{"compound": "one Cu atom on free-standing monolayer 1H-MoS2 with Nb in place of one Mo", "system": "where it lands", "method": "r²SCAN+rVV10", "remark": "this method missed its lab check", "distance from the sheet's mid-plane [angstrom]": 2.66}
{"compound": "amorphous InGaZnO4", "system": "Zn atom (bonded to 5 O; 3.87 Å from the defect) at an O vacancy (charge 0; the missing O was bonded to 2 In, 1 Ga and 1 Zn; nearest metals In at 2.0 Å, In at 2.1 Å, Ga at 2.4 Å, Zn at 2.4 Å and In at 3.2 Å)", "method": "r2SCAN", "remark": "not checked against measurements; a learned potential made the glass; with the core hole its sign may differ", "initial-state ΔBE(Zn 1s) vs. the Zn mean in the defect-free film [eV]": -0.47, "initial-state ΔBE(Zn 1s) vs. the same atom without the defect [eV]": 0.07}
{"compound": "interstitial metal atom, Ru, in organosilicate low-k dielectric (SiCOH) with [CH3]/[Si] = 2/3", "system": "q = +1, midgap Fermi level, mean over the most stable site in each supercell", "method": "r²SCAN+rVV10 on r²SCAN geometries", "remark": "not checked against measurements; the glass is a bond-switching model", "solution energy relative to bulk Ru [eV]": 4.89, "E_sol vs. isolated Ru atom [eV]": -1.78}
{"compound": "Be on W's site in amorphous WN", "system": "mean over sites", "method": "r2SCAN", "remark": "not checked against measurements; a learned potential made the glass; some hops differ from the host atom's; only 2 sites gave a value; sites were chosen for an easy hop of the host's atom", "energy gained on bringing a W vacancy from far away to a neighbouring site [eV]": 0.31}
{"compound": "rutile-type TiO2", "system": "(110) film at +1% biaxial strain, space group Imma, the ideal rutile cell's axes a ≤ b, single domain at 0 K and fixed strain", "method": "r²SCAN+rVV10 with PBEsol's Born charges and ε∞", "remark": "this method missed its lab check; its symmetry isn't settled; undoped rutile TiO2 comes out much too soft", "orientationally averaged static dielectric constant": 344, "out-of-plane static κ": 177, "zero-frequency relative permittivity along a": 195, "zero-frequency dielectric constant for E ∥ b": 195, "static permittivity parallel to the c axis": 640}
{"compound": "dangling bond on oxygen bridging two aluminum atoms, with hydrogen introduced, near the interface of an amorphous Al2O3 film on a single layer of MoS2", "system": "within non-crystalline Al2O3, 2.1 Å from interface no. 2", "method": "HSE06+D3(BJ)", "remark": "one site in one model; a lower structure may be missing; not checked against measurements", "binding energy (positive if bound) relative to interstitial H 6.5 Å into the amorphous Al2O3 (Fermi level at the VBM of monolayer MoS2) [eV]": 1.28, "binding energy (positive if bound) relative to interstitial H 6.5 Å into the amorphous Al2O3 (Fermi level at mid-gap of monolayer MoS2) [eV]": 1.50, "binding energy (positive if bound) relative to interstitial H 6.5 Å into the amorphous Al2O3 (Fermi level at the CBM of monolayer MoS2) [eV]": 1.50}
{"compound": "gaseous Cr(acac)⁻", "system": "septet, anion of: (acetylacetonato)chromium", "method": "r²SCAN-D4//ωB97X-D3(BJ)", "remark": "the quintet is spin-contaminated, so the true gap may differ much", "septet → quintet electronic energy change ΔEel [eV]": 0.53}
{"compound": "bare RuAl(110)", "system": "Cl atom (bonded to Al and 2 Ru of the surface; one of 2 alike) of reacted SiCl4 (split into Cl2Si (on Ru) and 2 × Cl (on Al and Ru)), coverage 1.00 per nm²", "method": "RPBE ΔSCF on r²SCAN+rVV10 geometries", "remark": "not checked against measurements; other products may be lower", "Cl 2p3/2 binding energy plus the adsorbate-free surface's work function minus the 2p3/2 binding energy of Cl bonded to Si in gaseous SiCl4 [eV]": -3.11}
{"compound": "cleavage of the SiBr2–Cl bond in gas-phase SiClBr2", "method": "B2GP-PLYP-D3(BJ)//ωB97X-D3(BJ)", "remark": "not checked against measurements", "bond dissociation energy D_0 [eV]": 2.86}
{"compound": "HCHO adsorbed on N/Ti-terminated TiN(100)", "method": "detailed balance with unit sticking on optB88-vdW//rev-vdW-DF2", "remark": "the same calculation in rev-vdW-DF2 missed its lab check on binding energies", "log10 of the rate constant for desorption in s⁻¹ at 200 °C": 2.9, "log10 of the rate constant for desorption in s⁻¹ at 300 °C": 5.3, "log10 of the rate constant for desorption in s⁻¹ at 400 °C": 7.0}
{"compound": "gaseous CoOCl2", "system": "name: dichlorooxocobalt", "method": "r²SCAN-D4//ωB97X-D3(BJ)", "remark": "not checked against measurements", "vertical ionization energy [eV]": 11.20, "AIE (cation rearranges) [eV]": 11.30, "EA (vertical) [eV]": 3.27, "vertical detachment energy of the anion [eV]": 4.52}
{"compound": "(10-10)-plane 180° domain wall of wz-MgS", "system": "m-plane IDB*, +3% basal-plane biaxial strain", "method": "PBEsol", "remark": "not checked against measurements", "domain-wall energy [mJ/m²]": 59.3, "domain-wall migration barrier per unit area [mJ/m²]": 100.1, "polarisation difference between the two domains separated by the wall [μC/cm²]": 91.9}